Compound & Symmetry & Functional & Computed E$_{gap}$ [eV] \\
\hline
Ba2Pd4AuP3 & P-4m2 & HSE06 & 0.00 \\
carbon disulfide (CS$_2$) & Pa-3 & LDA & 2.66 \\